Computed values

[HSE06] Ga dangling bond with two As and one O back-bond near the Al₂O₃/cation-terminated In₀.₅Ga₀.₅As(001) interface, 0.5 Å into the In0.5Ga0.5As from interface 1, the upper cation-terminated (001) face of In0.5Ga0.5As against Al2O3, total charge 0, reaction: among the atoms of Ga-H + HCl, a step that breaks Cl-H and forms In-Cl, Al-O and H-H (remark: one path at one site in one model; a more direct path may be much lower; the H2 is bound to the site; an end point may not be fully relaxed; not checked against measurements): forward activation energy = 0.05 eV
[HISS] an O vacancy near the interface of monoclinic HfO2(001) on amorphous SiO2, 6.0 Å into the amorphous SiO2 from interface 1, total charge 0, reaction: Si-Si + HF → Si-F + H-Si (remark: one path at one site in one model; not checked against measurements): forward activation energy = 2.00 eV, back-reaction barrier, Eb,rev = 3.10 eV, energy of reaction (final minus initial state) = -1.10 eV
[RPBE] an O vacancy near the interface of SiO2 on Si0.75Ge0.25(110) strained to Si, 0.1 Å into the Si0.75Ge0.25 from interface 1, total charge 0, reaction: Si-Si + H2O → Si-OH + H-Si (remark: one path at one site in one model; an end point may not be fully relaxed; not checked against measurements): forward activation energy = 1.42 eV, back-reaction barrier, Eb,rev = 1.76 eV, energy of reaction (final minus initial state) = -0.34 eV